DFT results

Crystal; Space group; Case; measured; Theory; Remark; Computed bandgap [eV]
Li2Se4SnSr; I-42m; (1 0 0) surface plane, 10.5 Å thick; -; HSE06 hybrid DFT; -; 2.93
InY2Zn; -; (110)-cut slab, with a thickness of about 8 Å; -; HSE06 hybrid DFT; -; 0.00
Ni2PtF8; C2/m; -; -; HSE06 hybrid DFT; not the ground state; 4.18
LaRh9Sc2; C2/m; (1 0 0) surface plane, 8.4 Å thick; -; HSE06 hybrid DFT; -; 0.00
Ag4Sc5Zn; P4/mmm; (1 1 0) surface plane, 9.5 Å thick; -; HISS; -; 0.00
CCuNS; Cmc21; -; CCuNS (phase not stated): band gap 3.6 eV; HSE06 hybrid DFT; -; 3.49
Ir2TiVY; F222; -; -; WC; -; 0.00
Ba2BiCaO6; R-3; (11-20) surface plane, 12.3 Å thick; -; r2SCAN meta-GGA; -; 0.00
ScPt3Ga3; R-3; -; -; HSE06 hybrid DFT; -; 0.00
CaGe3V; P63/mmc; (10-10) surface plane, 10.6 Å thick; -; HISS; -; 0.00
Mn2CoS6; C2/m; -; -; HSE12s; -; 0.00
C4NbZr4; -; (001)-cut slab, around 9 Å in thickness, indices relative to the ordered structure's axes, outermost C exchanged for Si; -; HSEsol; -; 0.00
AgAuGa6Ti8; I4/mmm; -; -; PBEsol+DMFT; -; 0.00
KNa2Sb; -; (110)-cut slab, about 8 Å thick, with silver in place of the outermost sodium; -; HISS+SOC; -; 0.00
RhSc3; Pnma; (0 1 0) surface plane, 4.2 Å thick; bulk RhSc3 (phase not stated): band gap 0 eV (a metal, no gap); vdW-DF2; -; 0.00
V-phase AlSc2Si2; -; (1 0 0) surface plane, 9.8 Å thick; -; r2SCAN+rVV10; -; 0.00